| Formula | Symmetry | Method | Result |
|---|---|---|---|
| ScCo2AlC | Cmcm | DFT (r2SCAN) | interband ε2 (3 eV) 11; interband ε2 (5 eV) 8.8 |
| AlLu2Ni2 | Immm | DFT (r2SCAN) | interband ε2 (0.5 eV) 75; interband ε2 (0.75 eV) 44; interband ε2 (1 eV) 29; interband ε2 (1.25 eV) 24; interband ε2 (1.5 eV) 21; interband ε2 (2 eV) 17 |